Computed values

r2SCAN meta-GGA run on monoclinic Cr2Pd4Pt3 (C2/m) finished: states at Fermi level with spin-orbit coupling = 1.09 per eV per atom
r2SCAN meta-GGA run on hexagonal ordered CaMg0.5Zn1.5 (P6_3/mmc) finished: width of hyperbolic range = 0.00 eV, mean interband ε2 from 800 to 2500 nm = 44
r2SCAN meta-GGA run on monoclinic Tl2VSe2F (P2_1/m) finished: mean Bader charge (Tl) = 0.68 e, mean Bader charge (V) = 1.38 e, mean Bader charge (Se) = -0.96 e, mean Bader charge (F) = -0.81 e
r2SCAN meta-GGA run on monoclinic Cs4Tc6S13 (C2/c) finished: r2SCAN gap without the coupling = 1.17 eV